{"compound": "cubic TiAgZn3P4", "space_group": "P-43m", "system": "substitutional carbon on the phosphorus site, 1 of 16 replaced", "method": "r2SCAN", "remark": "doubtful: the average over energy may be far from the value at the Fermi level itself, and can even change the other way", "near-Fermi-level density of states (DOS, window half-width ≈ 0.4 eV) [states/eV per atom]": 0.405}
{"compound": "trigonal SiSn", "space_group": "P3m1", "method": "revPBE", "near-Fermi-level density of states (DOS, window half-width ≈ 0.4 eV) [states/eV per atom]": 0.109}
{"compound": "hexagonal TaWN2", "space_group": "P-6m2", "method": "WC+SOC", "near-Fermi-level density of states (DOS, window half-width ≈ 0.4 eV) [states/eV per atom]": 0.387}
{"compound": "Hf5Ga3", "space_group": "P63/mcm", "system": "neutral Hf vacancy (15-fold site), 32-atom cell", "method": "MS2", "remark": "doubtful: the average over energy may be far from the value at the Fermi level itself, and can even change the other way", "near-Fermi-level density of states (DOS, window half-width ≈ 0.4 eV) [states/eV per atom]": 0.759}
{"compound": "NaZrAl4", "space_group": "Pm", "system": "Zn substituting for Al (site 1 of 4), 1 in 16", "method": "PBEsol", "near-Fermi-level density of states (DOS, window half-width ≈ 0.4 eV) [states/eV per atom]": 0.471}
{"compound": "monoclinic W2Mo2Se3Te5", "space_group": "Pm", "method": "PBE+D3(BJ)", "near-Fermi-level density of states (DOS, window half-width ≈ 0.4 eV) [states/eV per atom]": 0.305}
{"compound": "rock salt MnO", "space_group": "Fm-3m", "system": "neutral interstitial oxygen, periodic cell with 32 atoms", "method": "PBE", "remark": "not the ground state", "near-Fermi-level density of states (DOS, window half-width ≈ 0.4 eV) [states/eV per atom]": 0.558, "DOS spin polarization near EF [%]": 31.88, "total spin magnetic moment of the cell [Bohr magnetons]": 71.76, "max. atomic spin moment ms [Bohr magnetons]": 4.324}
{"compound": "cubic Li2NiIn", "space_group": "F-43m", "system": "neutral nickel antisite on the lithium site (next to 4 In and 4 Li), periodic cell with 32 atoms", "method": "PBEsol", "near-Fermi-level density of states (DOS, window half-width ≈ 0.4 eV) [states/eV per atom]": 0.444}
{"compound": "B2 ScCu", "space_group": "Pm-3m", "method": "PW91", "near-Fermi-level density of states (DOS, window half-width ≈ 0.4 eV) [states/eV per atom]": 0.846}
{"compound": "trigonal Be2YTaSi2", "space_group": "P-3m1", "system": "substitutional lanthanum on the yttrium site, 1 of 4 replaced", "method": "PW91", "near-Fermi-level density of states (DOS, window half-width ≈ 0.4 eV) [states/eV per atom]": 0.230}
{"compound": "orthorhombic InNa3O2", "space_group": "Pmmm", "system": "substitutional zinc on the indium site, 1 of 4 replaced", "method": "LDA", "near-Fermi-level density of states (DOS, window half-width ≈ 0.4 eV) [states/eV per atom]": 0.184}
{"compound": "trigonal PbSi11", "space_group": "P3m1", "system": "substitutional aluminum on the silicon site (site 5 of 11), 1 of 44 replaced", "method": "PBEsol", "near-Fermi-level density of states (DOS, window half-width ≈ 0.4 eV) [states/eV per atom]": 0.096}